{"formula": "V₂MoSi₂", "sg": "P4/mbm", "xc": "hybrid DFT (HSE06)", "density of states within about 0.2 eV of the Fermi level [states/eV per atom]": 0.492, "shear modulus (Hill average) [GPa]": 137.0, "Young's modulus (Hill average) [GPa]": 341.7, "elastic constant C11 [GPa]": 432.9, "elastic constant C12 [GPa]": 172.5, "elastic constant C13 [GPa]": 126.0}
{"formula": "UAuGa", "sg": "P6₃/mmc", "xc": "DFT-PBEsol", "density of states within about 0.2 eV of the Fermi level [states/eV per atom]": 1.350, "spin polarisation near the Fermi level [%]": 51.07, "largest spin moment on one atom [μB]": 2.168}